Simulation summary

Q: What does r2SCAN-D4//ωB97X-D3(BJ) give for the gas-phase protolysis SiH(CH3)(OH)2 + H2O → SiH(OH)3 + CH4?
A: The enthalpy change of the reaction at 298 K is -117.1 kJ mol⁻¹.

Q: What does PBE0-D3(BJ)//ωB97X-D3(BJ) give for the gas-phase ligand exchange Hf(N(CH3)2)3Cp + Zn(C2H5)2 → Hf(N(CH3)2)2(C2H5)Cp + Zn(N(CH3)2)(C2H5) (remark: not checked against measurements)?
A: The enthalpy change of the reaction at 298 K is 65.1 kJ mol⁻¹.

Q: What does ωB97M-V//ωB97X-D3(BJ) give for the gas-phase ligand exchange AlH(CH3)2 + Si(CH3)3(N(CH3)2) → Al(N(CH3)2)(CH3)2 + SiH(CH3)3 (remark: not checked against measurements)?
A: The enthalpy change of the reaction at 298 K is -38.0 kJ mol⁻¹, the free enthalpy of reaction ΔrG at 100 °C and 1 bar is -31.9 kJ mol⁻¹, the free enthalpy of reaction ΔrG at 200 °C and 1 bar is -30.5 kJ mol⁻¹, the free enthalpy of reaction ΔrG at 300 °C and 1 bar is -29.2 kJ mol⁻¹ and the free enthalpy of reaction ΔrG at 400 °C and 1 bar is -27.8 kJ mol⁻¹.

Task: estimate the r2SCAN-D4//ωB97X-D3(BJ) result for the gas-phase oxidative addition NbCp(CO)3 + CH4 → NbH(CH3)Cp(CO)3 (remark: the same calculation in ωB97M-V missed its lab check on transition metals' reaction enthalpies).
Answer: enthalpy change of the reaction at 298 K 11.0 kJ mol⁻¹

Task: estimate the CCSD(T)//ωB97X-D3(BJ) result for the homogeneous gas-phase protolytic reaction between PtF₆ and N₂H₄ producing Pt(NH₂NH)F₅ and HF (remark: the same calculation in ωB97M-V missed its lab check on transition metals' reaction enthalpies; a species has a lower, rearranged form; strong spin-orbit coupling is left out).
Answer: enthalpy change of the reaction at 298 K -345.3 kJ mol⁻¹

Q: What does PW6B95-D3(BJ)//ωB97X-D3(BJ) give for the gas-phase protolysis ZrH2Cl2 + H2 → ZrH3Cl + HCl (remark: the same calculation in ωB97M-V missed its lab check on transition metals' reaction enthalpies)?
A: The enthalpy change of the reaction at 298 K is 210.4 kJ mol⁻¹.

Q: What does ωB97M-V//ωB97X-D3(BJ) give for the gas-phase abstraction GeH4 + F → GeH3 + HF?
A: The enthalpy change of the reaction at 298 K is -205.9 kJ mol⁻¹, the free enthalpy of reaction ΔrG at 100 °C and 1 bar is -216.2 kJ mol⁻¹, the free enthalpy of reaction ΔrG at 200 °C and 1 bar is -219.0 kJ mol⁻¹, the free enthalpy of reaction ΔrG at 300 °C and 1 bar is -221.8 kJ mol⁻¹ and the free enthalpy of reaction ΔrG at 400 °C and 1 bar is -224.5 kJ mol⁻¹.

Q: What does ωB97M-V//ωB97X-D3(BJ) give for the ligand-exchange pathway from MoI₄ + SiH(CH₃)₃ to MoHI₃ + SiI(CH₃)₃ in the gas phase (remark: not checked against measurements)?
A: The enthalpy change of the reaction at 298 K is 18.2 kJ mol⁻¹, the free enthalpy of reaction ΔrG at 100 °C and 1 bar is 9.0 kJ mol⁻¹, the free enthalpy of reaction ΔrG at 200 °C and 1 bar is 5.7 kJ mol⁻¹, the free enthalpy of reaction ΔrG at 300 °C and 1 bar is 2.1 kJ mol⁻¹ and the free enthalpy of reaction ΔrG at 400 °C and 1 bar is -1.6 kJ mol⁻¹.

Task: estimate the r2SCAN-D4//ωB97X-D3(BJ) result for the gas-phase protolysis SiH(N(CH3)2)3 + HCOOH → SiH(N(CH3)2)2(OCHO) + HN(CH3)2.
Answer: enthalpy change of the reaction at 298 K -42.4 kJ mol⁻¹

Q: What does PBE0-D3(BJ)//ωB97X-D3(BJ) give for the gas-phase protolysis Ir(EtCp)(CO)2 + HCl → IrCl(CO)2 + EtCpH (EtCpH: 1-ethylcyclopentadiene) (remark: the same calculation in ωB97M-V missed its lab check on transition metals' reaction enthalpies)?
A: The enthalpy change of the reaction at 298 K is 98.6 kJ mol⁻¹.

Q: What does ωB97M-V//ωB97X-D3(BJ) give for the gas-phase protolysis Hf(N(CH3)2)3Cp + N2H4 → Hf(N(CH3)2)2(NH2NH)Cp + HN(CH3)2 (remark: this method missed its lab check on transition metals' reaction enthalpies)?
A: The enthalpy change of the reaction at 298 K is -25.3 kJ mol⁻¹, the free enthalpy of reaction ΔrG at 100 °C and 1 bar is -24.7 kJ mol⁻¹, the free enthalpy of reaction ΔrG at 200 °C and 1 bar is -25.3 kJ mol⁻¹, the free enthalpy of reaction ΔrG at 300 °C and 1 bar is -26.0 kJ mol⁻¹ and the free enthalpy of reaction ΔrG at 400 °C and 1 bar is -26.8 kJ mol⁻¹.

Q: What does ωB97M-V//ωB97X-D3(BJ) give for the gas-phase reaction Si(OCH3)3(CH2CH2CH3) + SiCl(OSiH3)3 → SiCl(OCH3)2(CH2CH2CH3) + Si(OCH3)(OSiH3)3 (second reactant: a molecular model of a chloride; surface modeled: silica) (remark: not checked against measurements)?
A: The enthalpy change of the reaction at 298 K is -15.5 kJ mol⁻¹, the free enthalpy of reaction ΔrG at 100 °C and 1 bar is -19.3 kJ mol⁻¹, the free enthalpy of reaction ΔrG at 200 °C and 1 bar is -20.2 kJ mol⁻¹, the free enthalpy of reaction ΔrG at 300 °C and 1 bar is -21.1 kJ mol⁻¹ and the free enthalpy of reaction ΔrG at 400 °C and 1 bar is -21.9 kJ mol⁻¹.

Task: estimate the r2SCAN-D4//ωB97X-D3(BJ) result for the gas-phase reaction Zr(N(CH3)2)4 + C6H5OH → Zr(OC6H5)(N(CH3)2)3 + HN(CH3)2 (second reactant: a molecular model of a phenolic hydroxyl; surface modeled: an oxidised carbon mask, or a resist) (remark: not checked against measurements).
Answer: enthalpy change of the reaction at 298 K -81.7 kJ mol⁻¹

Task: estimate the PBE0-D3(BJ)//ωB97X-D3(BJ) result for the gas-phase ligand exchange Sc(Me-amd)Cp2 + AlH3 → ScH(Me-amd)Cp + AlH2Cp (Me-amd: N,N'-dimethylacetamidinate) (remark: not checked against measurements).
Answer: enthalpy change of the reaction at 298 K 105.8 kJ mol⁻¹

Q: What does ωB97M-V//ωB97X-D3(BJ) give for the vapor-phase conversion of SiH(CH₃)₃ and CH₃ into SiH(CH₂)(CH₃)₂ and CH₄ by an abstraction mechanism?
A: The enthalpy change of the reaction at 298 K is -14.6 kJ mol⁻¹, the free enthalpy of reaction ΔrG at 100 °C and 1 bar is -17.8 kJ mol⁻¹, the free enthalpy of reaction ΔrG at 200 °C and 1 bar is -18.3 kJ mol⁻¹, the free enthalpy of reaction ΔrG at 300 °C and 1 bar is -18.6 kJ mol⁻¹ and the free enthalpy of reaction ΔrG at 400 °C and 1 bar is -18.8 kJ mol⁻¹.

Task: estimate the ωB97M-V//ωB97X-D3(BJ) result for the gas-phase abstraction Ru(CH2CHCH2)2(cod) + H → Ru(cyclo[CH2CH2CHCHCH2CHCHCH])(CH2CHCH2)2 + H2 (cod: 1,5-cyclooctadiene) (remark: this method missed its lab check on transition metals' reaction enthalpies).
Answer: enthalpy change of the reaction at 298 K -23.2 kJ mol⁻¹, free enthalpy of reaction ΔrG at 100 °C and 1 bar -39.2 kJ mol⁻¹, free enthalpy of reaction ΔrG at 200 °C and 1 bar -43.5 kJ mol⁻¹, free enthalpy of reaction ΔrG at 300 °C and 1 bar -48.1 kJ mol⁻¹ and free enthalpy of reaction ΔrG at 400 °C and 1 bar -52.6 kJ mol⁻¹

Q: What does PBE0-D3(BJ)//ωB97X-D3(BJ) give for the gas-phase reaction SiH₃N(CH₃)₂ + CH₃CH₂OH → SiH₂(N(CH₃)₂)(OCH₂CH₃) + H₂?
A: The enthalpy change of the reaction at 298 K is -98.1 kJ mol⁻¹.

Task: estimate the r2SCAN-D4//ωB97X-D3(BJ) result for the gas-phase silylation Hf(N(CH3)2)3Cp + Si2H6 → Hf(N(CH3)2)2(SiH3)Cp + SiH3N(CH3)2 (remark: not checked against measurements).
Answer: enthalpy change of the reaction at 298 K 30.7 kJ mol⁻¹

Q: What does r2SCAN-D4//ωB97X-D3(BJ) give for the gas-phase ligand exchange TiCpCl3 + AlCl3 → TiCl4 + AlCpCl2 (remark: not checked against measurements)?
A: The enthalpy change of the reaction at 298 K is 69.3 kJ mol⁻¹.

Q: What does PBE0-D3(BJ)//ωB97X-D3(BJ) give for the gas-phase reaction between Al(C₂H₅)₃ and atomic H yielding Al(CH₃CH)(C₂H₅)₂ and H₂ by abstraction?
A: The enthalpy change of the reaction at 298 K is -42.5 kJ mol⁻¹.

Task: estimate the r2SCAN-D4//ωB97X-D3(BJ) result for the gas-phase insertion pathway from TiI₄ + GeH₂ to Ti(GeH₂I)I₃ (remark: the same calculation in ωB97M-V missed its lab check on transition metals' reaction enthalpies; a species has a lower, rearranged form).
Answer: enthalpy change of the reaction at 298 K -117.9 kJ mol⁻¹

Q: What does r2SCAN-D4//ωB97X-D3(BJ) give for the gas-phase reaction MoH2Cp2 + Si(OCH3)(OSiH3)3 → MoH2(CH3O)Cp + Si(OSiH3)3(cyclo[CHCHCHCHCH]) (second reactant: a molecular model of a methoxy group; surface modeled: silica) (remark: not checked against measurements)?
A: The enthalpy change of the reaction at 298 K is 216.2 kJ mol⁻¹.

Q: What does ωB97M-V//ωB97X-D3(BJ) give for the gas-phase protolysis Ru(MeCp)2 + N2H4 → Ru(NH2NH)(MeCp) + MeCpH (MeCpH: 1-methylcyclopentadiene) (remark: this method missed its lab check on transition metals' reaction enthalpies)?
A: The enthalpy change of the reaction at 298 K is 235.0 kJ mol⁻¹, the free enthalpy of reaction ΔrG at 100 °C and 1 bar is 217.2 kJ mol⁻¹, the free enthalpy of reaction ΔrG at 200 °C and 1 bar is 212.7 kJ mol⁻¹, the free enthalpy of reaction ΔrG at 300 °C and 1 bar is 208.3 kJ mol⁻¹ and the free enthalpy of reaction ΔrG at 400 °C and 1 bar is 203.9 kJ mol⁻¹.

Q: What does CCSD(T)//ωB97X-D3(BJ) give for the gas-phase ligand exchange NiHCl + AlH3 → NiH2 + AlH2Cl (remark: not checked against measurements; a large T1 diagnostic; a ground state's spin is unsure)?
A: The enthalpy change of the reaction at 298 K is -8.9 kJ mol⁻¹.

Q: What does CCSD(T)//ωB97X-D3(BJ) give for the ligand-exchange pathway from Sn(CH₃)₄ + GeH₄ to SnH(CH₃)₃ + GeH₃CH₃ in the gas phase (remark: not checked against measurements)?
A: The enthalpy change of the reaction at 298 K is 0.3 kJ mol⁻¹.

Q: What does PBE0-D3(BJ)//ωB97X-D3(BJ) give for the gas-phase silylation reaction InF₃ + SiHCl₃ → In(SiCl₃)F₂ + HF (remark: not checked against measurements)?
A: The enthalpy change of the reaction at 298 K is -14.0 kJ mol⁻¹.

Task: estimate the PBE0-D3(BJ)//ωB97X-D3(BJ) result for the gas-phase protolysis B(CH3)3 + PH3 → CH3B(CH3)PH2 + CH4.
Answer: enthalpy change of the reaction at 298 K -22.5 kJ mol⁻¹

Q: What does r2SCAN-D4//ωB97X-D3(BJ) give for the ligand-exchange pathway from MoH(O)₂Br + AlH₃ to MoH₂(O)₂ + AlH₂Br in the gas phase (remark: not checked against measurements)?
A: The enthalpy change of the reaction at 298 K is -3.1 kJ mol⁻¹.

Q: What does ωB97M-V//ωB97X-D3(BJ) give for the homogeneous gas-phase addition reaction MoO₂(acac)2 + N₂H₄ → MoO(NH₂NH)(acac)2(OH) (acac: acetylacetonate) (remark: not checked against measurements)?
A: The enthalpy change of the reaction at 298 K is -12.9 kJ mol⁻¹, the free enthalpy of reaction ΔrG at 100 °C and 1 bar is 54.4 kJ mol⁻¹, the free enthalpy of reaction ΔrG at 200 °C and 1 bar is 72.5 kJ mol⁻¹, the free enthalpy of reaction ΔrG at 300 °C and 1 bar is 90.4 kJ mol⁻¹ and the free enthalpy of reaction ΔrG at 400 °C and 1 bar is 108.2 kJ mol⁻¹.

Task: estimate the PBE0-D3(BJ)//ωB97X-D3(BJ) result for the gas-phase protolysis Si(OCH3)4 + HCOOH → Si(OCH3)3(OCHO) + CH3OH.
Answer: enthalpy change of the reaction at 298 K 15.8 kJ mol⁻¹

Task: estimate the PW6B95-D3(BJ)//ωB97X-D3(BJ) result for the homogeneous gas-phase protolytic reaction between Ta(CH₃O)Br₄ and CH₃OH producing Ta(CH₃O)₂Br₃ and HBr (remark: the same calculation in ωB97M-V missed its lab check on transition metals' reaction enthalpies).
Answer: enthalpy change of the reaction at 298 K -29.7 kJ mol⁻¹

Task: estimate the PW6B95-D3(BJ)//ωB97X-D3(BJ) result for the gas-phase ligand exchange Ti(CH3)Cl3 + Al(N(CH3)2)3 → Ti(N(CH3)2)(CH3)Cl2 + Al(N(CH3)2)2Cl (remark: not checked against measurements).
Answer: enthalpy change of the reaction at 298 K -32.6 kJ mol⁻¹